Computed values

compound & system & method & remark & isotropic ¹¹⁹Sn hyperfine coupling constant A_iso [MHz] & anisotropic ¹¹⁹Sn hyperfine coupling constant b (A∥ = a + 2b) [MHz] \\
\hline
rutile tin dioxide & Ni-for-Sn substitution (NiSn), charge -1, spin 3/2, about D2h symmetry, nucleus: Sn with 6 O at 2.03 to 2.09 Å, 3.68 Å from the atom with the most spin, mean of 4 alike & HSE06 hybrid DFT & the ground state is unsure; the isotropic part lacks core polarization & -2.01 & -1.69 \\